Q: What does ωB97M-V/SMD//B3LYP-D4 give for the first transition state in the aqueous cleavage of the Si-O bond of Si(OH)3-OH by water (no further explicit waters, etchant at 1 mol/L, associative path; at this point: Si-O forms)?
A: The bond order (Wiberg) of the Si–O linkage to the departing fragment is 0.64, the IAO partial charge of the central Si is 1.90 e, the partial charge on the leaving oxygen from intrinsic atomic orbital analysis is -0.95 e and the Si-O Wiberg bond order (forming bond) is 0.36.

Task: estimate the ωB97M-V/SMD//B3LYP-D4 result for the second transition state in the aqueous cleavage of the Si-O bond of Si(OH)3-OH by water (helped by H2SO4) (3 further explicit waters, etchant at 1 mol/L, its parts already together, associative path; at this point: H transfer).
Answer: bond order (Wiberg) of the Si–O linkage to the departing fragment 0.39, IAO partial charge of the central Si 1.90 e and partial charge on the leaving oxygen from intrinsic atomic orbital analysis -0.70 e